HfN2Zr (P-3m1, #164) was studied in MACE-MPA-0 (machine-learned potential), where its heat of formation equals -1.74 eV/atom. Within DFT (PBE), AlGa2InO6 (R3, #146) is found to have a heat of formation of -2.02 eV/atom. Ca2Ni2Ta3O10 (Fmm2) was studied in PBE+U, where its heat of formation equals -2.75 eV/atom. Al6Ga6NiSm4 (Im-3m, #229) was studied in DFT (PBE), where its heat of formation equals -0.52 eV/atom. Si6Ta2V (C222, #21) was studied in DFT-LDA (remark: doubtful: it includes the strain energy of another functional's geometry), where its heat of formation equals -0.53 eV/atom. Within PET-OMat-S (machine-learned potential), Au4CuIn2Sn (Pmm2, #25) is found to have a heat of formation of -0.10 eV/atom. Within PET-MAD-S 1.6 (machine-learned potential), F8NbSb (Cmmm, #65) (remark: doubtful: it includes the strain energy of another functional's geometry) is found to have a heat of formation of -2.86 eV/atom. Within DFT (PBEsol), CuLiSb (P6_3mc, #186) is found to have a heat of formation of -0.28 eV/atom. Within r2SCAN meta-GGA, AlBa2O6V (Pmm2, #25) (remark: doubtful: it includes the strain energy of another functional's geometry) is found to have a heat of formation of -2.99 eV/atom. Within PW91, Al2GaN3 (P3m1, #156) (P3m1 chemical order, 17% hetero-pairs) is found to have a heat of formation of -1.28 eV/atom. CoGe4NiPt2 (Pm, #6) was studied in SevenNet-l3i5 (machine-learned potential), where its heat of formation equals -0.39 eV/atom. Within PET-OMat-S (machine-learned potential), CoMnNbSc (P4mm, #99) is found to have a heat of formation of -0.16 eV/atom.